Within binary-encounter-Bethe (BEB) theory on Hartree-Fock orbitals with an ωB97M-V threshold, gaseous SnMe3(SiCl3) (name: trimethyl(trichlorosilyl)tin) (remark: not checked against measurements) is found to have an electron-impact TICS at 70 eV of 24.1 Å², an electron-impact TICS at 100 eV of 23.0 Å², an electron-impact TICS at 200 eV of 17.7 Å², an electron-impact TICS at 500 eV of 10.1 Å² and an electron-impact TICS at 1000 eV of 6.06 Å². The reaction Si-O + HF → Si-F + H-O of one molecule with one Si-O bond in amorphous phase of SiO₂ (single 1.63 Å bond picked for low TS energy, attacked Si 4-fold coordinated by O, leaving O 2-fold coordinated by Si, bond angle at that O 125°) was studied in r2SCAN on r2SCAN+rVV10 geometries (remark: the same calculation in r2SCAN+rVV10 missed its lab check on reaction energies; a learned potential made the glass), where its reaction energy relative to the gas-phase molecule and the pristine glass (negative = exothermic) equals -0.73 eV. gaseous Mn(O2CH)⁺ (cation of: (formato)manganese) was studied in ωB97M-V//ωB97X-D3(BJ), where its 2S+1 (ground state) equals 6. Ta(cyclo[CCHCHCHCH])Cp adsorbed on Si-terminated TaSi2(10-12) was studied in RPBE//rev-vdW-DF2 (remark: the same calculation in rev-vdW-DF2 missed its lab check), where its reaction energy of formation from solid tantalum, gaseous CH₄ and gaseous H₂ equals 12.09 eV. Within scalar-relativistic ωB97M-V, a two-atom system of uncharged Ar and Co in free space (energy: CM frame, scattering: classical, potential: repulsive part, state: lowest found) (remark: not checked against measurements) is found to have a momentum transfer cross-section σmt at a collision energy of 100 eV of 3.06 Å², a momentum transfer cross-section σmt at a collision energy of 300 eV of 1.80 Å², a momentum transfer cross-section σmt at a collision energy of 1000 eV of 0.958 Å² and a momentum transfer cross-section σmt at a collision energy of 3000 eV of 0.456 Å². An O atom (bonded to 1 Ga and 2 Zn; 3.01 Å from the defect) at interstitial H (charge -1; as a hydroxyl; nearest metals Zn at 2.5 Å, Ga at 2.7 Å, Ga at 2.8 Å, Zn at 2.8 Å and In at 2.9 Å) in amorphous InGaZnO4 (cooled at 3 K/ps) was studied in r2SCAN (remark: not checked against measurements; a learned potential made the glass; metals trap two of the electrons, and in HSE06 such forms are almost never as stable as charge +1; without the cell's charged background, about 0.2 eV higher per unit of positive charge; with the core hole its sign may differ), where its O 1s BE shift (initial state only) vs. mean O BE of the defect-free film equals -0.36 eV and its O 1s BE shift (initial state only, same atom, defective minus pristine) equals -0.06 eV. Within PBEsol + a Boltzmann size-effect model, Pt₂Mo (Immm, #71) ((100)-oriented single crystal, current in the (100) plane at 90° to [010], completely diffuse boundary scattering at the surfaces) (remark: not checked against measurements; its bulk resistivity comes from a calculation that missed its lab check; the lattice has imaginary phonons at 295 K in one or more functionals) is found to have a line resistivity at 295 K (5 nm CD, aspect ratio 1) of 61.2 uOhm cm, a line resistivity at 295 K (10 nm CD, aspect ratio 1) of 42.5 uOhm cm and a line resistivity at 295 K (20 nm CD, aspect ratio 1) of 33.3 uOhm cm. Hf₀.₅Zr₀.₅O₂:Ca (9.38 cat%) in the monoclinic P21/c phase with compensating V_O on 4.69% of sites (σ = 0, single SQS configuration, Zr₁₅Hf₁₄Ca₃O₆₁) was studied in r2SCAN+rVV10, where its average Bader charge of Ca equals 1.58 e, its average Bader charge of Hf equals 2.71 e, its average Bader charge of Zr equals 2.67 e and its average Bader charge of O equals -1.36 e. Within r2SCAN + dilute-defect thermodynamics, a Rh monovacancy in rhodium aluminide (Pm-3m, #221) (remark: this method missed its lab check on diffusion in compounds) is found to have an apparent defect formation energy at 300 °C, stoichiometric composition of 0.84 eV, an effective formation energy at 300 °C with 0.2 at.% excess Al of 0.00 eV and an effective formation energy at 300 °C with 0.2 at.% excess Rh of 1.69 eV. the reaction AlHI2* → AlI2* + H* on Al-terminated γ-TiAl(110) was studied in rev-vdW-DF2, where its transition-state Al–H bond length for the bond being broken equals 2.25 Å, its ν‡ (magnitude of the imaginary frequency, fixed slab) equals 122 cm⁻¹, its net Bader charge on the adsorbate in the activated complex equals -1.55 e and its ΔZPE‡ (forward) equals -0.06 eV. Within r2SCAN with semicore states, an O atom (bonded to 1 In, 1 Ga and 1 Zn at 1.87 to 2.18 Å) in amorphous In-Ga-Zn oxide (In:Ga:Zn = 5:1:3) (defect-free, quenched sample 2) (remark: such values missed their lab check; a learned potential made the glass) is found to have a ¹⁷O C_Q of 3.65 MHz. A self-supporting film (orientation (110), thickness 0.4 nm) of cobalt aluminide (Pm-3m, #221) ([1-10] transport, 2 ML slab, 300 K) was studied in RPBE on rescaled PBEsol geometries (remark: not checked against measurements; functionals differ widely on its moments), where its ballistic conductance per width G/W at -0.2 eV relative to the Fermi level equals 7.69 G₀/nm, its ballistic conductance per width G/W at -0.1 eV relative to the Fermi level equals 7.26 G₀/nm, its ballistic conductance per width G/W at +0.1 eV relative to the Fermi level equals 7.46 G₀/nm and its ballistic conductance per width G/W at +0.2 eV relative to the Fermi level equals 7.17 G₀/nm. Within LDA, hexagonal wurtzite Zn₀.₆₇Mg₀.₃₃O with 6.25% oxygen deficiency in the form of uncompensated vacancies (stress-free, Zn₃₂Mg₁₆O₄₅ SQS supercell, one configuration, monodomain) (remark: the same calculation in r2SCAN+rVV10 missed its lab check) is found to have a piezoelectric tensor component d33 of 14.4 pm/V, a piezoelectric tensor component d31 of -6.4 pm/V, a piezoelectric tensor component d15 of -8.9 pm/V and a d33,f of a substrate-clamped film along the c axis of 7.51 pm/V. Au on Si's site next to interstitial H in diamond cubic Si (Fd-3m) (net spin 2 μB at charge 0 and 1 μB at charge -1) was studied in HISS (remark: the spin is unsure), where its configuration coordinate displacement ΔQ for the 0/-1 transition equals 3.76 amu^½ Å and its maximum atomic displacement between charge states 0 and -1 equals 0.76 Å. Within r2SCAN on r2SCAN+rVV10 geometries, the reaction Si-C + HF → Si-F + H-C of one molecule with one Si-C bond in hydrogenated amorphous SiCN with 21 atomic percent hydrogen (simulated as Si₄₆N₃₂C₂₆H₂₈) (avg. over 3 typical bond sites) (remark: barely checked against measurements; the glass is a bond-switching model; this glass's gap and easiest reactions may be those of defects; probably about 0.2 eV too low, to judge by coupled cluster on molecules; many such bonds gave no path) is found to have a ΔE‡ (relative to the separated gas molecule and glass) of 1.15 eV and a transition-state energy above the molecule's lowest state beside the bond of 1.16 eV. Within rev-vdW-DF2, surface decomposition of CH₂N* to HCN* + H* on the Si termination of NbSi₂(10-12) is found to have a transition-state C–H bond length for the bond being broken of 1.58 Å, a ν‡ (magnitude of the imaginary frequency, fixed slab) of 745 cm⁻¹, a net Bader charge on the adsorbate in the activated complex of -1.79 e and a ΔZPE‡ (forward) of -0.16 eV. Within LDA, a 4-layer MoS₂ slab with the stacking sequence AbA/BcB/CaC/BcB (stacking written from the bottom layer up, anion sites capitalized) (remark: not checked against measurements) is found to have a lattice constant (fixed at the monolayer value) of 3.120 Å, a potential step (top vacuum minus bottom vacuum) of -82.9 mV and an out-of-plane 2D polarisation (positive upwards) of -0.734 pC/m. Within r2SCAN-D4//PBE0-D3(BJ), the gas-phase reaction TiCp(OMe)3 + HF → TiF(OMe)3 + CpH (remark: not checked against measurements) is found to have an enthalpy of reaction at 298 K of -52.3 kJ/mol. Within HSE06 on r2SCAN geometries, an O atom (bonded to 3 In at 1.99 to 2.11 Å) in amorphous In-Zn oxide (In:Zn = 5:1) (defect-free, quenched sample 2) (remark: such values missed their lab check; a learned potential made the glass) is found to have a ¹⁷O C_Q of 5.00 MHz. Within ωB97X-D3(BJ), gaseous Cu(NH2)⁻ (doublet, anion of: amidocopper) is found to have a harmonic vibrational wavenumber (mode 1 of 6, in increasing order) of 481 cm⁻¹, a harmonic vibrational wavenumber (mode 2 of 6, in increasing order) of 496 cm⁻¹, a harmonic vibrational wavenumber (mode 3 of 6, in increasing order) of 625 cm⁻¹, a harmonic vibrational wavenumber (mode 4 of 6, in increasing order) of 1539 cm⁻¹, a harmonic vibrational wavenumber (mode 5 of 6, in increasing order) of 3448 cm⁻¹ and a harmonic vibrational wavenumber (mode 6 of 6, in increasing order) of 3531 cm⁻¹. One CO2 molecule in H-free amorphous silicon oxycarbide with 9 at.% C (Si₄₂C₁₀O₆₄ model) (at rest in the deepest energy well of a single cell, centered 2.9 Å from the closest atom of the undisturbed matrix, with a closest contact of 2.90 Å between C and O) was studied in r2SCAN+rVV10 (remark: the glass is a bond-switching model; for the intact gas, which may also react with the glass), where its harmonic vibrational frequency of the guest's 7th highest mode with the glass atoms frozen equals 60 cm⁻¹ and its harmonic vibrational frequency of the guest's 8th highest mode with the glass atoms frozen equals 60 cm⁻¹. titanium disilicide (Fddd, #70) (C54-type, b < a < c setting, uniaxial deformation normal to the (001) plane, zero transverse strain) was studied in r2SCAN, where its small-strain constrained modulus equals 440 GPa. An inhibitor layer of dichlorodimethylsilane (bound by SiMe2Cl2 → SiC2H5Cl2* + ½ H2) on bare Ru(0001) (1.57 nm² cell) was studied in optB88-vdW//r2SCAN+rVV10 (remark: r2SCAN+rVV10 missed its lab check on layers' densities and losses; a molecule has in effect broken), where its differential reaction energy per molecule between coverages of 0.6 and 1.3 nm⁻² equals -1.18 eV and its differential reaction energy per molecule between coverages of 1.3 and 1.9 nm⁻² equals -0.40 eV. Within CCSD(T)//ωB97X-D3(BJ), the gas-phase dissociative electron attachment e⁻ + ZnEt(NH2) → ZnEt⁻ + NH2 (remark: not checked against measurements) is found to have a thermodynamic threshold (T = 0 K) of 2.87 eV.